DFT results

Sc3Ti5N8 (space group R-3m), spin-orbit: if heavy | phonons alone in r2SCAN, at 300 K | phonon-limited electrical resistivity at 300 K 23.23 μΩ·cm | electronic mean free path ℓ at T = 300 K from r²SCAN, with any spin–orbit coupling correction included 4.6 nm
TiCu2Ag2S4 (space group I-42m, No. 121) | r2SCAN+rVV10 | V/N 20.1 Å3/atom
3R-cuprous ferrite | r2SCAN+U | ρ 5.48 g/cm³ | energy above the convex hull of competing phases 7 meV per atom [experimental value: density 5.41 g/cm³ (delafossite)]
WLu6O12 (space group R-3, No. 148), temperature: 900, bands: hse06, carriers: electrons, doping: 19 | AMSET without the carriers' screening of phonons (r2SCAN's bands fitted to HSE06's, with spin-orbit coupling) | electron mobility at 900 K (AMSET) 0.0 cm²/Vs | AMSET electron mobility along the second-best axis at 900 K 0.0 cm²/Vs | POP share of the total electron scattering rate at 900 K (pure crystal) 74 % | polar optical phonon scattering rate of electrons in the pure crystal at 900 K 758.4 per ps | electron mobility at n = 10¹⁹ cm⁻³ and 900 K (AMSET) 0.0 cm²/Vs | AMSET n-type conductivity at 900 K for n = 10¹⁹ cm⁻³ 0.00 S/cm
LiGe2N3 (space group Cmc21), temperature: 300, mass of: Li, mass: 60.0 | Boltzmann equation in the hybrid HSE06, with Li's mass set to 60 | HSE06 Boltzmann-transport mean phonon thermal conductivity at 300 K with mass substitution on one element 24.20 W/m·K | phonon thermal conductivity κ_ph in the best heat-conducting direction at 300 K from HSE06 Boltzmann transport, with the mass of one atomic species altered 28.70 W/m·K | lattice thermal conductivity along the least conductive direction at 300 K (BTE, HSE06, atomic mass of one element changed) 20.00 W/m·K | lattice thermal conductivity anisotropy ratio κ_max/κ_min at 300 K (BTE, HSE06, one element's mass changed) 1.44 | average κ_L without isotope scattering at 300 K (HSE06 BTE, one element's mass modified) 25.94 W/m·K | phonon ⟨Γ/ω⟩ at 300 K (HSE06, BTE, modified mass for one element) 0.77 %
InNi6Cr (space group P4/mmm, No. 123) | r²SCAN | shear modulus of elasticity 81 GPa | Young's modulus E 211 GPa
CaRu2SiC (space group Cmcm) | isotropic Eliashberg theory in r2SCAN | superconducting transition temperature from isotropic Eliashberg theory 8.0 K
In5ZnS8 (space group F-43m, No. 216) | GGA-PBEsol | formation energy per atom -0.58 eV atom⁻¹
InZn2AgS4 (space group I-42m, No. 121) | AMSET without the carriers' screening of phonons (r2SCAN's bands fitted to HSE06's, with spin-orbit coupling) | POP share of the total hole scattering rate at 900 K (pure crystal) 93 % | ratio of the maximum p-type power factor along the best axis to the worst-axis power factor at the same carrier concentration (AMSET, 900 K) 1.0 | doping-optimised p-type AMSET power factor along the most favourable axis at 900 K 13.8 μW/(cm K²) | AMSET electrical conductivity at 900 K for a hole concentration of 10¹⁹ cm⁻³ 7 S/cm | hole mobility at p = 10¹⁹ cm⁻³ and 900 K (AMSET) 4 cm²/Vs
chalcopyrite copper gallium disulfide | r²SCAN | electronic contribution to the dielectric constant from r2SCAN 7.39 [experimental value: electronic permittivity 6.15 (298 K)]
α-CdSO4 (space group Pmn21) | the Bethe-Salpeter equation for an X-ray absorption spectrum (on r2SCAN's bands) | BSE absorption cross-section at the first S K-edge peak 1.01 Mb
perovskite holmium scandate, element: O, site: O1 | the Bethe-Salpeter equation for an X-ray absorption spectrum (on r2SCAN's bands) (remark: at one of O's 2 sites) | BSE absorption cross-section at the first O K-edge peak 1.61 Mb